Task: estimate the hybrid DFT (HSE06) result for gallium substituting for hafnium near the interface of amorphous HfO2 on amorphous InGaZn4O7 (1.0 Å into the amorphous HfO2 from interface 1, at a site bonded to 7 O) (remark: one site in one model; a metastable level; the glass itself may hold the carrier; this method missed its lab check; includes rebonding).
Answer: charge transition level above the a-InGaZn4O7 VBM for 0 → -1, at the fixed geometry of the initial charge state 2.27 eV, reorganisation energy released in charge state -1 after vertical charge transition from 0 1.74 eV and mass-weighted structural difference between the equilibrium geometries in charge states 0 and -1 11.5 amu^½ Å